Task: estimate the CCSD(T)//ωB97X-D3(BJ) result for gas-phase CoOI2 fragmenting into CoOI and atomic iodine (remark: not checked against measurements; a ground state's spin is unsure).
Answer: BDE at 0 K 0.54 eV

Q: What does CCSD(T)//ωB97X-D3(BJ) give for gas-phase SOF fragmenting into SF and atomic oxygen (remark: not checked against measurements)?
A: The BDE at 0 K is 5.29 eV.

Task: estimate the CCSD(T)//ωB97X-D3(BJ) result for gas-phase InH2(PH3) fragmenting into InH(PH3) and atomic hydrogen (remark: not checked against measurements).
Answer: BDE at 0 K 1.53 eV

Task: estimate the PBE0-D3(BJ)//ωB97X-D3(BJ) result for the gas-phase dissociation SnBr2I → SnBr2 + I (remark: not checked against measurements).
Answer: BDE at 0 K 1.00 eV